Computed values

LDA run on Nb₂Co₃Ir₃ [No. 69] (remark: doubtful: it includes the strain energy of another functional's geometry) finished: E_mix (ref. NbIr₃ and NbCo₃, both Pm3̄m) = 26.13 meV/atom